Compound & Symmetry & Case & Theory & Remark & Result \\
\hline
decomposition of Al(CH₃)₂Cl* to Al(CH₃)Cl* + CH₃* on F-covered Al/Rh-terminated RhAl(110) at 11.9 F/nm² & - & supercell area of 1.01 nm² & RPBE//rev-vdW-DF2 & the layer has a lower arrangement that the search missed; the saddle has no imaginary mode on a rigid slab; the surface itself rearranges; the layer rearranges into a higher form than its reference, and a lower one may exist; may include a further rebuilding of the surface; it binds differently on the clean surface & energy of the transition state less that on the clean surface, both relative to the gas 0.46 eV \\
AuAl₂ & Fm3̄m & self-supporting film (orientation (100), thickness 0.8 nm), 5 atomic planes, both outermost planes Al, [001] transport at 300 K & r²SCAN & not checked against measurements & ballistic conductance per width (Fermi level shifted by -0.2 eV) 8.87 G₀/nm; ballistic conductance per width (Fermi level shifted by -0.1 eV) 9.71 G₀/nm; ballistic conductance per width (Fermi level shifted by +0.1 eV) 9.53 G₀/nm; ballistic conductance per width (Fermi level shifted by +0.2 eV) 8.72 G₀/nm \\
reduced-density amorphous InGaZnO₄ (ρ = 5.24 g cm⁻³) & - & O atom (neighbours Ga at 1.88 Å (which has 4 O), In at 2.10 Å (6 O), Zn at 2.22 Å (5 O), In at 2.36 Å (5 O); 2.82 Å from the defect) at an O vacancy (charge +2; the missing O was bonded to 1 In, 1 Ga and 2 Zn; nearest metals In at 2.3 Å, Zn at 2.4 Å, Zn at 2.5 Å, Ga at 2.8 Å and Zn at 3.4 Å) & r2SCAN with a full core hole & such values missed their lab check; a learned potential made the glass & shift of the onset of the O K-edge absorption (relative to the same atom without the defect) -0.62 eV; shift of the centroid of the O K-edge absorption (relative to the same atom without the defect) -0.32 eV \\
an extra Mg atom in amorphous Ti35Al15N50 & - & relaxed from the largest voids, mean over sites & r²SCAN & a learned potential made the glass & Bader charge of Mg (at rest) 1.69 e; Bader volume of Mg (at rest) 5.3 Å³; magnetic moment of Mg (at rest) 0 μB; distance from Mg to its nearest atom (at rest) 2.07 Å \\